Simulation summary

We ran r2SCAN+rVV10 on cubic AlAs(110) on a cubic Rb2SnCl6(110) substrate and found that its work of separation is 0.55 J/m^2, its shortest film–substrate distance is 2.18 Å and its interface dipole Δ is 0.27 eV. We ran r2SCAN+rVV10 on MoSi2-type TaNi2(110) on a fluorite-type RaF2(111) substrate (remark: this method failed a lab check: work of separation) and found that its work of separation is 1.56 J/m^2. When MAX-phase Ti2AlN(0001) on a tetragonal CdAs2(100) substrate is calculated with r2SCAN+rVV10 (remark: this method failed a lab check: work of separation), the work of separation is 3.66 J/m^2. We ran r2SCAN+rVV10 on orthorhombic PtGe2(110) on a cubic SrF2(110) substrate (remark: this method failed a lab check: work of separation) and found that its work of separation is 0.37 J/m^2.